DFT results

r2SCAN+rVV10 run on a regular Al-O bond near the interface of Al2O3 on As-terminated In0.5Ga0.5As(001), 1.0 Å into the amorphous Al2O3 from interface 1, the upper As-terminated (001) face of In0.5Ga0.5As against Al2O3, total charge 0, reaction: Al-O + NH3 → Al-NH2 + H-O (remark: one path at one site in one model; the bonds that change differ from those named; an end point may not be fully relaxed; not checked against measurements) finished: initial-state energy on the reaction path, measured from the bare neutral site and isolated NH3 = -0.82 eV, apparent activation energy relative to the separated neutral site and gas-phase NH3 = 2.01 eV